Simulation summary

We ran r2SCAN meta-GGA on RhTiSi (space group P-62m, no. 189) and found that its formation energy is -1.00 eV per atom.
We ran r2SCAN meta-GGA on Sc5N3S3 (space group Cm, no. 8) and found that its net magnetic moment is 0.00 μB per atom.
We ran DFT (PBE) on NiFeY (space group P4/nmm, no. 129) and found that its net magnetic moment is 0.80 μB per atom.
When AgLuSe2 (space group P-421m, no. 113) is calculated with r²SCAN with spin-orbit coupling, the spin splitting at the valence edge in r2SCAN is 1 meV, the Rashba coefficient of the valence edge in r2SCAN is 0.10 eV Å, the share of the valence edge's spins on one axis in r2SCAN is 50 %, the overall share of the valence edge's spins on one axis in r2SCAN is 50 % and the spin splitting at the conduction edge in r2SCAN is 0.000 meV.
We ran PBE linear response on V3O6H (space group Cm, no. 8) (transition: Curie) and found that its Curie-Weiss temperature by linear response is 1002 K, its magnon bandwidth by linear response is 668 meV and its spin-wave stiffness by linear response is 434 meV Å².
When Cs2NaVO4 (space group P21/m) is calculated with r²SCAN+rVV10, the net magnetic moment is 0.00 μB per atom.
When ZnFe3O6 (space group R3) is calculated with r²SCAN+U, the density is 5.44 g/cm³ and the energy above competing phases is 73 meV/atom.
When AuK2As (space group Cmcm, no. 63) is calculated with HSE06 hybrid DFT, the calculated least direct gap is 1.58 eV.
We ran G0W0 with the Bethe-Salpeter equation (from r²SCAN) on YRbO2 (space group R-3m, no. 166) and found that its energy of the lowest direct exciton by G0W0 and the Bethe-Salpeter equation is 5.60 eV and its calculated binding energy of the exciton that the optical gap counts is 0.58 eV.
We ran r²SCAN+U on TcNiF6 (space group R-3, no. 148) and found that its volume is 12.4 Å³ per atom.
We ran HSE06 hybrid DFT on ZnHgS2 (space group I-42d, no. 122) and found that its calculated least direct gap is 1.63 eV.
We ran DFT (PBE) on TiBO3 (space group C2/c, no. 15) and found that its largest atomic moment is 0.64 μB and its magnetisation is 0.00 T.